Computed values

compound & symmetry & case & theory & result \\
\hline
Zr2ZnN & R-3m & - & hybrid DFT (HSE06) & density of states N(E) averaged over approximately E$_{F}$ ± 0.2 eV 0.358 states/eV per atom; mean carrier speed at the Fermi energy 5.142 10⁵ m/s \\
hexagonal Cd$_{3}$N & No. 187 & - & DFT-LDA & density of states N(E) averaged over approximately E$_{F}$ ± 0.2 eV 0.546 states/eV per atom; mean carrier speed at the Fermi energy 4.618 10⁵ m/s \\
orthorhombic Sc$_{2}$HfN & No. 71 & +2.4% biaxial strain in the (001) plane, other dimensions held & DFT (PBEsol) & density of states N(E) averaged over approximately E$_{F}$ ± 0.2 eV 0.848 states/eV per atom; mean carrier speed at the Fermi energy 2.686 10⁵ m/s; elastic strain energy 18.80 meV per atom; average of the two in-plane principal stresses (tension taken as positive) 6.711 GPa \\
tetragonal W$_{4}$GaGe & No. 123 & - & SCAN+rVV10 & density of states N(E) averaged over approximately E$_{F}$ ± 0.2 eV 0.738 states/eV per atom \\